Simulation summary

SrLa$_{2}$ZnO$_{5}$ in I4/mcm, tetragonal | DFT-r2SCAN | shortest Zn–O bond length 1.94 Å | shortest La–O bond length 2.32 Å | shortest Sr–O bond length 2.85 Å